{"formula": "α-cristobalite SiO2(101) with 4.9 single silanols per nm²", "case": "surface O atom (bonded to H and Si, and to Ga of the adsorbate; donating an H bond to O; 0.1 Å below the adsorbate-free surface's top heavy atom) beside the adsorbed product of the step O-GaMe2* + O3 → O-GaMe(OOOMe)* (earlier: GaMe3 binds at O-H and loses Me as CH4), coverage 0.61 per nm²", "xc": "HSE06 ΔSCF on r2SCAN+rVV10 geometries", "remark": "its lab check passed, but had no case like this; the product may have lower forms", "O 1s binding energy (referenced to the vacuum level of the adsorbate-free surface, calibrated to one measured line) [eV]": 539.44, "E_B(O 1s) − E_B(substrate O 1s) [eV]": 1.49}
{"formula": "hydroxyl-terminated monoclinic HfO₂(1̄11) with 2.3 terminal and 2.3 bridged OH per nm²", "case": "band of the C-C stretch of CH bonded to two C and Ru (mixed with the bend of CH bonded to two C and Ru; the higher in wavenumber of 2 such; 2 modes per cell) at the reacting site after the step O-H* + RuCp2 → O-Ru(C5H5)* + CpH, slab model with a cell area of 1.3 nm²", "xc": "PBEsol", "remark": "not checked against measurements; the product may have lower forms", "IR intensity per cell with the field normal to the surface [km/mol]": 0.2}